First-principles data

CH2CO* → CH2C* + O* on Ru(10-11); rev-vdW-DF2 (remark: not checked against measurements); ΔrE for separately adsorbed species: -0.86 eV
hydrogen interstitial defect in amorphous In-Ga-Zn oxide of metal composition In:Ga:Zn = 10:1:1, number of atoms: 177, sample index: 5, Fermi level: CBM, reference: ½H2; HISS (remark: a learned potential made the glass; the activation energy is too high, to judge by measurements); E_f + Em (lowest formation energy, long-range migration barrier), q = +1: 0.21 eV
c-C5H6 adsorbate on the (111) facet of Cu; rev-vdW-DF2 (remark: this method missed its lab check); adsorption energy E_ads (negative = bound): -0.61 eV; formation energy relative to CH4(g) and H2(g): 5.39 eV
free-standing α-PbO2-type (Pbcn) TiO2(100) slab with 2 cation layers, indices defined for lattice constants 4.5, 5.5, 4.9 Å, nothing adsorbed; r2SCAN+rVV10 (remark: not checked against measurements; the film left that phase as it relaxed, and what it became depends on the search); average cation Bader charge in cation layer 1 from the surface (averaged over both surfaces): 2.24 e